Simulation summary

[r²SCAN] Pd at the (11-22)[1-100] symmetric tilt grain boundary in hcp Ru, one solute atom per 0.95 nm² (remark: not checked against measurements; the host has moments that may be an artifact): free-surface segregation energy from a substitutional site in bulk Ru (negative if bound) (solute at its most stable site on either fracture surface) = -1.24 eV